Calculated properties

At the transition-state theory on RPBE with r²SCAN+rVV10's prefactor level, a single Mn adatom on Ru(0001) under 3% of biaxial compression (remark: not checked against measurements; only a scale, as the barrier is under 3 kT) shows a rate per path of hopping in the easiest direction (250 °C) of 1.3e+11 s⁻¹ and a rate per path of hopping in the easiest direction (400 °C) of 2.4e+11 s⁻¹.

At the binary-encounter-Bethe (BEB) theory on G0W0 levels//ωB97X-D3(BJ) level, gaseous BiI (name: bismuth monoiodide) (remark: not checked against measurements) shows an electron energy at the peak of the ionization cross section of 48 eV.

At the r²SCAN with a full core hole level, an O atom (neighbours Ga at 1.85 Å (which has 4 O), Ga at 1.92 Å (4 O), Zn at 1.95 Å (3 O); 1.98 Å from the defect) at an O vacancy (charge +2; the missing O was bonded to 2 Ga and 1 Zn; nearest metals Ga at 2.3 Å, Zn at 2.3 Å, Ga at 2.4 Å, Ga at 3.1 Å and Ga at 3.4 Å) in amorphous Ga-Zn mixed oxide with a molar Ga-to-Zn ratio of 2:1 (1 eV broadening applied, energy calibrant: measured ZnO peak) (remark: such values missed their lab check; a learned potential made the glass) shows an onset of the O K-edge absorption (where the cross-section reaches 0.25 Mb) of 532.52 eV, a centroid of the O K-edge absorption (over 528 to 548 eV) of 538.50 eV, a peak energy of the O K-edge absorption (1st of 3 peaks) of 534.2 eV, a peak energy of the O K-edge absorption (2nd of 3 peaks) of 536.9 eV and a peak energy of the O K-edge absorption (3rd of 3 peaks) of 539.4 eV.

According to r²SCAN+rVV10, monolayer H-WTe<sub>2</sub> on a polar CuInP<sub>2</sub>S<sub>6</sub> monolayer (√3×√3 on 1×1 cells, rotated by 30°, the polar layer strained to fit, the polar layer's dipole away from H-WTe2, which lies on its side without the Cu) (remark: not checked against measurements) has an interlayer binding energy of 18.26 meV/Å², an interlayer spacing between the facing atomic planes of 3.390 Å, an electrostatic potential step (vacuum above minus below) of -0.441 V and an electron transfer from the polar layer to H-WTe2 of -1.57 ×10¹² cm⁻².